| Formula | Space group | System | Functional | Remark | Result |
|---|---|---|---|---|---|
| antipolar o-Hf<sub>0.5</sub>Zr<sub>0.5</sub>O<sub>2</sub> (001) film (Pbca, freestanding, 6 cation layers thick) | - | layered order with alternate Hf and Zr planes, 10.0 × 5.2 × 5.1 Å reference cell for indices, +3% biaxial lattice strain, no surface passivation | one-shot HSE06 on r²SCAN+rVV10 orbitals and geometries | not checked against measurements | surface formation energy (mean of both faces, relative to the equally strained crystal) 1.49 J/m^2; formation energy from unstrained monoclinic (P21/c) bulk 581.6 meV per cation; bulk energy change from the unstrained monoclinic (P21/c) phase to the parent crystal at the slab's strain 149.0 meV per cation |
| vacuum-separated ZrO<sub>2</sub> (101) slab containing 8 cation planes and constructed from the nonpolar orthorhombic structure (space group Pbcn) | - | hkl in the 5.0 × 5.6 × 5.2 Å cell setting, 3 H<sub>2</sub>O/41 Å² adsorbed on each face | r²SCAN on r²SCAN+rVV10 geometries | the same calculation in r2SCAN+rVV10 missed its lab check; the Pbcn crystal isn't quite a minimum | surface formation energy (mean of both faces, relative to the crystal and free H2O at 0 K) -0.16 J/m^2 |
| a free-standing (11-20) film of 6 cation layers cut from α (corundum, R-3c) Al2O3 | - | indexed on a 4.8 × 4.8 × 13.0 Å cell, with 1 × (O replaced by 2 F) on each face per 36 Å² cell | r²SCAN+rVV10 | not checked against measurements | surface formation energy (mean of both faces, relative to the crystal and free HF and H2O at 0 K) 1.01 J/m^2; energy relative to the bulk α (corundum, R-3c) phase and free HF and H2O at 0 K 187.7 meV per cation; ΔE per O → 2 F exchange vs. the bare slab (HF in, H<sub>2</sub>O out, negative if favorable) -3.368 eV; absolute vacuum-level difference between the two surfaces 0.00 eV; Δ(E<sub>vac</sub> − E<sub>VBM</sub>) relative to the bare film (bulk VBM, mean of the two faces) -0.23 eV |
| antipolar o-HfO<sub>2</sub> (100) film (Pbca, freestanding, 6 cation layers thick) | - | orientation given for a 10.0 × 5.2 × 5.0 Å bulk cell, excess oxygen bound as peroxide, 1 O per 26 Å² cell on each surface | HSE06 on r²SCAN+rVV10 geometries | not checked against measurements | surface formation energy (mean of both faces, relative to the crystal and free O2 at 0 K) 2.10 J/m^2; excess energy over the bulk monoclinic (P21/c) polymorph and free O<sub>2</sub> molecules at 0 K 631.8 meV per cation; parent bulk phase energy with the monoclinic (P21/c) bulk set to zero 57.8 meV per cation; reaction energy per O added to the bare film as a peroxide from O<sub>2</sub> (negative if favourable) 0.242 eV; absolute vacuum-level difference between the two surfaces 0.00 eV; Δ(E<sub>vac</sub> − E<sub>VBM</sub>) relative to the bare film (bulk VBM, mean of the two faces) -0.02 eV |
| NbAl<sub>3</sub> | #139 | (101) slab, outer planes as cut: Al/Al/Nb/Al at depths of 0.0/0.9/1.8/2.6 Å, axes: 3.8 × 3.8 × 8.6 Å | RPBE//rev-vdW-DF2 | not checked against measurements | surface formation energy (at mid-range chemical potentials) 1.77 J/m^2 |
| a free-standing (001) film of 4 cation layers cut from α-PbO2-type (Pbcn) TiO2 | - | indexed on a 4.5 × 5.5 × 4.9 Å cell, bare | HSE06 on r²SCAN+rVV10 geometries | not checked against measurements | surface formation energy (mean of both faces) 1.13 J/m^2; absolute vacuum-level difference between the two surfaces 0.00 eV |
| HfSi | Pnma | (101) surface, outer planes as cut: Hf/HfSi/Si/Si at depths of 0.0/1.1/1.5/2.3 Å, axes: 6.9 × 3.8 × 5.2 Å | RPBE//rev-vdW-DF2 | not checked against measurements | surface formation energy 2.22 J/m^2 |
| TaSi2 | P6422 | (11-21) surface, outer planes as cut: Si/TaSi/Si/TaSi at depths of 0.0/0.1/1.5/1.6 Å | r²SCAN+rVV10//rev-vdW-DF2 | not checked against measurements | surface formation energy 2.91 J/m^2 |